Crystal & Space group & Case & Theory & Remark & Result \\
\hline
orthorhombic Sn2OCN2 & Pccn, no. 56 & - & r²SCAN & - & average ħω_LO 36 meV \\
Sr5Se4S & I4/mmm & at 600 K & r2SCAN+rVV10 & - & intragrain lattice thermal conductivity along a for a grain size of 100 nm 3.9 W m⁻¹ K⁻¹; κL along b in a single 100 nm grain 3.9 W m⁻¹ K⁻¹; c-axis κph within one 100 nm crystallite 2.6 W m⁻¹ K⁻¹ \\
monoclinic ZnTlPO4 & P21, no. 4 & - & r²SCAN & - & Raman shift Δν̃ of the most intense peak 972 cm-1; percent area of the most intense Raman band 13; Raman efficiency of the strongest peak 33 ×10⁻⁹ per cm per sr; differential Raman cross section per unit volume summed over all lines 260 ×10⁻⁹ per cm per sr; ⟨ε∞⟩ 3.28 \\
half-Heusler NiDySb & - & p-type conduction & HSE06 & - & highest power factor normalised by the relaxation time at 300 K 9.0 ×10¹⁰ W/(m K² s); highest power factor normalised by the relaxation time at 600 K 23 ×10¹⁰ W/(m K² s); highest power factor normalised by the relaxation time at 900 K 41 ×10¹⁰ W/(m K² s) \\
K2CuCl3 & Pnma & - & r2SCAN+rVV10 & - & mean onsite force constant of the potassium atoms 37 N/m; mean onsite force constant of the copper atoms 45 N/m; mean onsite force constant of the chlorine atoms 56 N/m \\
trigonal SnLaSbO6 & P312, no. 149 & - & r²SCAN & signs depend on the cell's orientation & electrooptic constant r22 0.49 pm/V; electrooptic constant r41 -0.20 pm/V \\
tetragonal NbP & I41md, no. 109 & - & r2SCAN + spin-orbit coupling & The undoped crystal's own electrons and holes change the coefficient by 10 μV/K or more up to 10²⁰ per cm³ at 300 K, up to 10²⁰ at 600 K and up to 10²¹ at 900 K, and the second set's often at heavier doping and lower temperature too. Those values, of which some even have their sign reversed, hang on the overlap, and on giving electrons and holes the same relaxation time. r2SCAN can close a real gap. HSE06 gives these bands no gap & undoped electrical conductivity over relaxation time at 300 K 28 ×10¹⁸ per Ω m s; undoped electrical conductivity over relaxation time at 600 K 42 ×10¹⁸ per Ω m s; undoped electrical conductivity over relaxation time at 900 K 58 ×10¹⁸ per Ω m s \\
orthorhombic KSi2N3 & Cmc21, no. 36 & at 600 kelvin & r²SCAN & - & median phonon mean free path for heat conduction 59 nm; κ-weighted median phonon speed 5.2 km/s; median lifetime of heat-carrying phonons 9.4 ps \\
monoclinic BeRbI3 & C2/m, no. 12 & - & r2SCAN+rVV10 & - & upper limit of the phonon spectrum 495 cm-1; highest zone-center longitudinal optical phonon frequency 495 cm-1; phonon band centre 135 cm-1; equivalent Debye temperature for the first phonon frequency moment 259 K; largest gap in the vibrational density of states (VDOS) 168 cm-1; zero-point energy (ZPE) 25.1 meV/atom \\
trigonal Sr2CN2F2 & P-3m1, no. 164 & free carriers (electrons) & r2SCAN + spin-orbit coupling & - & absolute Seebeck coefficient S(T = 600 K) at doping level N = 1e+18 cm⁻³ -524 uV/K; absolute Seebeck coefficient S(T = 600 K) at doping level N = 1e+19 cm⁻³ -328 uV/K; absolute Seebeck coefficient S(T = 600 K) at doping level N = 1e+20 cm⁻³ -148 uV/K; absolute Seebeck coefficient S(T = 600 K) at doping level N = 1e+21 cm⁻³ -39 uV/K \\
scheelite-type CaSeO4 & - & at 600 kelvin & r²SCAN & - & frequency below which phonons contribute 50% of κL 89 cm-1; frequency below which phonons contribute 90% of κL 218 cm-1 \\
SnGe3S4 & Pm & electrons & r2SCAN + spin-orbit coupling & The undoped crystal's own electrons and holes change the coefficient by 10 μV/K or more up to 10¹⁸ per cm³ at 900 K, and the second set's often at heavier doping and lower temperature too. Those values hang on the gap, and on giving electrons and holes the same relaxation time. r2SCAN usually makes a gap too narrow. HSE06 gives these bands a gap of 1.45 eV & absolute Seebeck coefficient S(T = 600 K) at doping level N = 1e+18 cm⁻³ -628 uV/K; absolute Seebeck coefficient S(T = 600 K) at doping level N = 1e+19 cm⁻³ -430 uV/K; absolute Seebeck coefficient S(T = 600 K) at doping level N = 1e+20 cm⁻³ -239 uV/K; absolute Seebeck coefficient S(T = 600 K) at doping level N = 1e+21 cm⁻³ -88 uV/K \\